We ran r2SCAN on Ga_Al-Cl_O in alpha-Al2O3 [R-3c, rhombohedral] (in its lowest form at each charge) (remark: the supercell may bias an open shell's anisotropy; not checked against measurements) and found that its P_min (q = +2, EF at VBM), lowest principal value of the elastic dipole tensor Pij (P > 0 for expansion) is 17.1 eV, its intermediate principal value of the force dipole tensor (elastic dipole, positive for dilation of the crystal) in the +2 charge state, EF at the valence band top is 21.7 eV and its largest elastic dipole eigenvalue at charge +2, Fermi energy at the valence-band maximum (positive if the lattice expands) is 39.4 eV.